DFT results

Si on In's site near the interface of amorphous HfO2 on amorphous In3GaZn2O8, 3.3 Å into the amorphous In3GaZn2O8 from interface 1 by TASK (remark: one site in one model; shallow levels aren't counted) → only stable charge state within the gap of amorphous In3GaZn2O8 1 e
oxygen vacancy (V_O) close to the interface between amorphous Al2O3 and amorphous In3GaZn2O8, site with 2 Ga and 1 Zn neighbors in amorphous In3GaZn2O8, 2.3 Å away from interface 1 by HSE06 (remark: one site in one model; shallow levels aren't counted; includes a wider rearrangement of the stack; a lower structure may be missing) → only stable charge state within the gap of amorphous In3GaZn2O8 2 e